First-principles data

Task: estimate the r²SCAN + harmonic transition-state theory result for interstitial N diffusion in Ti (titanium) (P63/mmc) (∥ [001] (fastest axis), P_NH3 = P_H2 = 1 bar, dilute behavior assumed, formation of compound phases excluded) (remark: this method missed its lab check on diffusivities; beyond the dilute limit, so only a formal value).
Answer: log10 permeability in atoms/(m·s) at 100 °C 38.8, log10 permeability in atoms/(m·s) at 400 °C 32.2 and log10 permeability in atoms/(m·s) at 800 °C 29.4

Q: What does r²SCAN + harmonic transition-state theory give for interstitial I diffusion in CuAl2 (copper dialuminide) (I4/mcm) (I kicks out Al and occupies its site en route, parallel to [001], the direction of fastest transport, in 1 bar I2, dilute-solution approximation, ignoring compound precipitation) (remark: not checked against measurements; the small cell strains the interstitial, raising its energy; the small cell strains the saddle, raising its energy; the whole cell distorts at a saddle, so it may depend much on the cell's size; one saddle of the network is mostly a move of host atoms, with an assumed prefactor)?
A: The log10 permeability in atoms/(m·s) at 100 °C is -54.0, the log10 permeability in atoms/(m·s) at 400 °C is -22.3 and the log10 permeability in atoms/(m·s) at 800 °C is -7.4.

Task: estimate the r²SCAN+rVV10 + harmonic transition-state theory on rescaled r²SCAN geometries and vibrations result for interstitial O diffusion in RhSi (rhodium silicide) (Pnma) (parallel to [010] (fastest direction), O2 pressure of 1 bar, dilute-solution approximation, ignoring compound precipitation) (remark: not checked against measurements; rough, as the barrier is comparable to kT).
Answer: log10 permeability in atoms/(m·s) at 100 °C 12.9, log10 permeability in atoms/(m·s) at 400 °C 15.0 and log10 permeability in atoms/(m·s) at 800 °C 16.0

Task: estimate the PBEsol + harmonic transition-state theory on rescaled r²SCAN geometries and vibrations result for interstitial H diffusion in ZrC (zirconium carbide) (Fm-3m) (tunneling neglected, 1 bar H2, assuming a dilute solution and no compound formation) (remark: not checked against measurements).
Answer: log10 permeability in atoms/(m·s) at 100 °C 5.1, log10 permeability in atoms/(m·s) at 400 °C 11.2 and log10 permeability in atoms/(m·s) at 800 °C 14.1